Computed values

At the r2SCAN+rVV10 level, In15WSe16S8 in Cm shows a density of 4.47 g/cm³ and a cohesive energy of 3.44 eV/atom.
At the r2SCAN+rVV10 level, Al₂PbGe₂O₈ in #14 shows a density of 4.86 g/cm³, an energy above competing phases of 40 meV/atom and a cohesive energy of 5.54 eV/atom.
At the r²SCAN level, Al₃Au₂La in #12 shows a density of 8.50 g/cm³, an energy above competing phases of 32 meV/atom, a cohesive energy of 4.31 eV/atom and a states at Fermi level of 0.32 per eV per atom.
At the r2SCAN+rVV10 level, Mn2NbS6 in C2/m shows a density of 3.88 g/cm³, a cohesive energy of 4.45 eV/atom and a states at Fermi level of 0.328 per eV per atom.
At the r2SCAN+rVV10 level, CsSrCl3 in Pnma shows a density of 3.13 g/cm³, an energy above competing phases of 18 meV/atom and a cohesive energy of 4.03 eV/atom.
According to r2SCAN+rVV10, Cd₃Mg₂Se₅ in #119 has a density of 4.73 g/cm³, an energy above competing phases of 12 meV/atom and a cohesive energy of 3.13 eV/atom.
According to r²SCAN, chalcopyrite ZnGeAs₂ has a density of 5.30 g/cm³, an energy above competing phases of -61 meV/atom and a cohesive energy of 3.00 eV/atom. As measured, ZnGeAs2 (I-42d) has a density of 5.32 g/cm³ (chalcopyrite).
At the r²SCAN level, SmScO3 in Pnma shows a density of 6.37 g/cm³ and an energy above competing phases of -24 meV/atom.
According to r2SCAN+rVV10, CdCa₂TeO₆ in #14 has a density of 5.46 g/cm³, an energy above competing phases of -4 meV/atom and a cohesive energy of 4.79 eV/atom.
According to r2SCAN+rVV10, Sr-hardystonite (ZnSr₂Si₂O₇) has a density of 4.15 g/cm³, an energy above competing phases of -26 meV/atom and a cohesive energy of 5.99 eV/atom.
According to r²SCAN, Heusler SnTiCo₂ has a density of 8.50 g/cm³, an energy above competing phases of -69 meV/atom, a cohesive energy of 4.69 eV/atom and a states at Fermi level of 0.21 per eV per atom. Experimentally, it has a density of 8.49 g/cm³ (AlCu2Mn type, X-ray density).
At the r2SCAN+rVV10 level, Li5Sr3Cd2 in P4/mbm shows a density of 2.91 g/cm³, an energy above competing phases of 13 meV/atom, a cohesive energy of 1.78 eV/atom and a states at Fermi level of 0.68 per eV per atom.
According to r²SCAN, GaZrGe in #63 has a density of 7.11 g/cm³, an energy above competing phases of 35 meV/atom, a cohesive energy of 4.74 eV/atom and a states at Fermi level of 0.40 per eV per atom.
According to r²SCAN, Sc3CS2 in Immm has a density of 3.63 g/cm³, an energy above competing phases of 36 meV/atom, a cohesive energy of 6.01 eV/atom and a states at Fermi level of 0.28 per eV per atom.
According to r²SCAN, Zn₄Rh₂Li₃ in #164 has a density of 6.72 g/cm³, an energy above competing phases of 4 meV/atom, a cohesive energy of 2.76 eV/atom and a states at Fermi level of 0.31 per eV per atom.
According to B3LYP, Cu7MgP8N16 in I-4 (no spin) has a density of 4.90 g/cm³.